{"formula": "indium chromium sulfide (InCrS₃)", "sg": "Cmc2₁, orthorhombic", "case": "2D slab, 1 layer", "xc": "MS1", "largest spin moment on one atom [μB]": 2.962}
{"formula": "Zr2Sn", "sg": "Pnma", "xc": "DFT (r2SCAN)", "volume [Å³/atom]": 22.3}
{"formula": "Mg₂RhAu intermetallic", "sg": "P4/mmm, tetragonal", "case": "point defect Mg_Rh⁰, 32-atom cell", "xc": "mBEEF", "density of states within about 0.4 eV of the Fermi level [states/eV per atom]": 0.292}
{"formula": "RuRh₂Ga₃ intermetallic", "sg": "P3̄m1, trigonal", "case": "(101̄0) facet, 7.3 Å film", "xc": "DFT (r2SCAN)", "density of states within about 0.2 eV of the Fermi level [states/eV per atom]": 0.512}
{"formula": "CaAg2Zn2", "sg": "I4/mmm", "case": "In substituting for Ag, 1 in 10", "xc": "DFT (r2SCAN)", "density of states within about 0.4 eV of the Fermi level [states/eV per atom]": 0.414}
{"formula": "Ag₉In₅ intermetallic", "sg": "P3m1, trigonal", "xc": "MS2", "remark": "doubtful", "density of states within about 0.4 eV of the Fermi level [states/eV per atom]": 0.317}
{"formula": "Fe₂PtPd intermetallic", "sg": "P4/mmm, tetragonal", "case": "(110) facet, 7.6 Å film", "xc": "DFT (r2SCAN)", "density of states within about 0.2 eV of the Fermi level [states/eV per atom]": 0.752, "spin polarisation near the Fermi level [%]": -67.36, "largest spin moment on one atom [μB]": 3.336}
{"formula": "magnesium tin arsenide (MgSn₂As₂)", "sg": "R3̄m, rhombohedral", "xc": "MACE-MPA-0 (machine-learned potential)", "remark": "without LO-TO splitting", "top optical phonon [cm-1]": 175}
{"formula": "zirconium tungsten cobalt silicide (ZrWCoSi₂)", "sg": "I4̄m2, tetragonal", "case": "(100) facet, 7.5 Å film", "xc": "DFT-PBEsol", "net moment [μB/atom]": 0.05}
{"formula": "YScAl2N4", "sg": "R3m", "xc": "PET-OMat-S (machine-learned potential)", "bulk modulus [GPa]": 195}
{"formula": "cesium calcium manganese chloride (CsCaMnCl₆)", "sg": "C2, monoclinic", "case": "(100) facet, 3.5 Å film", "xc": "DFT (LDA)", "remark": "doubtful: it includes the strain energy of another functional's geometry", "surface energy [J/m2]": 0.25}
{"formula": "Sc₃Zn₂Ga intermetallic", "sg": "P3̄m1, trigonal", "xc": "hybrid DFT (HSE06)", "density of states within about 0.4 eV of the Fermi level [states/eV per atom]": 0.494}
{"formula": "barium hafnium oxide (Ba₆HfO₈)", "sg": "Fm3̄m, cubic", "case": "point defect Sr_Ba, 1 in 12", "xc": "DFT-PBEsol", "substitution energy [eV]": -0.21}
{"formula": "magnesium rhodium aluminum silicide (Mg₃RhAl₃Si₂)", "sg": "P31m, trigonal", "xc": "SCAN", "density of states within about 0.4 eV of the Fermi level [states/eV per atom]": 0.314}
{"formula": "MgAg₂GeS₄(100)", "sg": "I4̄, tetragonal", "case": "8.5 Å film", "xc": "HISS", "theoretical band gap [eV]": 2.88}
{"formula": "KC₂N₅H₄O₆", "sg": "P1, triclinic", "xc": "rVV10", "lowest optical phonon at the zone centre (negative if imaginary) [cm⁻¹]": 53.46}
{"formula": "CrHfCN", "sg": "Cm", "xc": "DFT (r2SCAN)", "largest spin moment on one atom [μB]": 2.386}
{"formula": "magnesium zinc oxide (Mg₇ZnO₈)", "sg": "Cm, monoclinic", "case": "point defect F_O (site 3 of 8), 1 in 32", "xc": "hybrid DFT (HSE06)", "theoretical widest gap near the Fermi level [eV]": 4.356, "theoretical gap between filled and empty levels [eV]": 0.000}
{"formula": "Ba3Ti3PO8", "sg": "Cm", "case": "close pair", "xc": "r²SCAN+SOC", "remark": "doubtful: it includes the strain energy of another functional's geometry", "interaction energy of the pair (negative for attraction) [eV]": -4.133}
{"formula": "Pt₂Ag₃ intermetallic", "sg": "R3̄m, rhombohedral", "case": "(101̄1) facet, 4.8 Å film", "xc": "MS-PBEl", "remark": "doubtful: it includes the strain energy of another functional's geometry", "surface energy [J/m2]": 1.41}
{"formula": "TiCo₂Al₂ intermetallic", "sg": "R3m, rhombohedral", "xc": "PBEsol+DMFT", "largest lasting moment of a d shell in the paramagnet [μB]": 0.386, "largest instantaneous moment of a d shell [μB]": 1.652, "mass enhancement of the quasiparticles": 1.577}
{"formula": "LaAuGaAl₂ intermetallic", "case": "film with its surfaces parallel to the (100) planes, about 9 Å thick ({100} on the underlying tetragonal axes)", "xc": "DFT (r2SCAN)", "work function [eV]": 4.03}
{"formula": "Li₂Tl intermetallic", "sg": "Cmcm, orthorhombic", "case": "point defect Pb_Tl, 1 in 12", "xc": "WC", "density of states within about 0.4 eV of the Fermi level [states/eV per atom]": 0.281}
{"formula": "UIn3", "sg": "Pm-3m", "case": "Si substituting for In, 1 in 24", "xc": "DFT-PBEsol", "remark": "doubtful: the result may have an error that comes from the set-up or the analysis", "largest spin moment on one atom [μB]": 2.372}